Computed values

We ran r²SCAN+rVV10 on a wurtzite AlN(0001) capacitor with short-circuited Al(111) electrodes (8 cation planes thick, fcc Al strained to fit the film, abrupt single-domain model, polarized from bottom to top, with one N vacancy in the layer of cation plane 6 from the bottom, one per 58 Å², neutral cell) (remark: not checked against measurements; an electrode reconstructed) and found that its distance of the closest aluminum atom from the vacancy site in the optimised geometry is 1.93 Å.